Simulation summary

| Compound | Symmetry | Theory | Bulk modulus B_0 [GPa] | experimental value |
|---|---|---|---|---|
| CuBeGaSe3 | Cm | DFT-r2SCAN | 72 | - |
| MgTiNi₂Sb₂ | I4̄2d | DFT-r2SCAN | 116 | - |
| PdAgAuIn | I4̄m2 | DFT-r2SCAN | 129 | - |
| SrNi2P4 | I4/mmm | DFT-r2SCAN | 112 | - |
| Sc₄PtZnGa₂ | R3̄m | DFT-r2SCAN | 97 | - |
| RuPtAg | P4/nmm | DFT-r2SCAN | 204 | - |
| SrMgPtZn₂ | Imm2 | DFT-r2SCAN | 58 | - |
| Zr₂AsSe₆ | C2/m | r2SCAN+rVV10 | 32 | - |
| Bi₆ZnO₄(AsO₄)₄ | P1 | DFT-r2SCAN | 58 | - |
| La2Al3Sn3 | Pmmm | DFT-r2SCAN | 59 | - |
| cisplatin (Pt(NH₃)₂Cl₂) | - | r2SCAN+rVV10 | 20 | - |
| Ti₂Zn₃Ga₃ | Pmmm | DFT-r2SCAN | 118 | - |
| CsSb₂F₁₁ | P2₁/c | DFT-r2SCAN | 10 | - |
| La₅CuAg₄ | P4/mmm | DFT-r2SCAN | 54 | - |
| cubic PbTiO₃ | - | DFT-r2SCAN | 193 | PbTiO3 (tetragonal perovskite, P4mm): bulk modulus 82.4 GPa (Birch-Murnaghan fit, K0' assumed 4.0, X-ray diffraction compression) |
| Ca₂TeF₂ | I4/mmm | DFT-r2SCAN | 60 | - |
| CuAsF6 | P-31c | DFT-r2SCAN | 23 | - |
| Sn₄(C₂O₄)(PO₄)₂ | P2₁/c | DFT-r2SCAN | 19 | - |
| HfCuGe | Pnma | DFT-r2SCAN | 153 | - |
| Y₃Pd₂Zn₄ | C2/m | DFT-r2SCAN | 80 | - |
| BaMg5Zn2 | Immm | DFT-r2SCAN | 36 | - |
| Ca₂PdSi₂ | C2/m | DFT-r2SCAN | 74 | - |
| baddeleyite-type TaON | - | DFT-r2SCAN | 292 | - |
| SrPtGeSi₂ | I4mm | DFT-r2SCAN | 98 | - |